DFT results

Formula  Case  Method  Remark  Result
Sn adatom on free-standing 1H-MoSe2 monolayer with a MoSe_6 vacancy, one Mo removed with all six nearest Se  adatom at its adsorption site, supercell with 74 sheet atoms  HSE06+rVV10 on r2SCAN+rVV10 geometries  -  highest occupied level relative to vacuum on the atom side -5.76 eV; energy of the lowest unoccupied state referenced to the atom-side vacuum level -4.92 eV
bare Si(100), with buckled dimers (p(2×2))  C atom (bonded to H and 2 C, and to Si of the surface) of intact adsorbed Pt(MeCp)Me3, coverage 0.85 per nm²  r2SCAN ΔSCF on r2SCAN+rVV10 geometries  not checked against measurements; partly dissociated, with a bond stretched by over 18%; at best metastable, as a reacted form is lower  core-level C 1s binding-energy shift (relative to C bonded to H, 2 C and Pt in gaseous Pt(MeCp)Me3, 1.41, 1.43 and 2.33 Å from its heavy neighbours) -0.68 eV; initial-state part of the C 1s shift (relative to C bonded to H, 2 C and Pt in gaseous Pt(MeCp)Me3, 1.41, 1.43 and 2.33 Å from its heavy neighbours) 0.78 eV; final-state (screening) part of the C 1s shift (relative to C bonded to H, 2 C and Pt in gaseous Pt(MeCp)Me3, 1.41, 1.43 and 2.33 Å from its heavy neighbours) -1.46 eV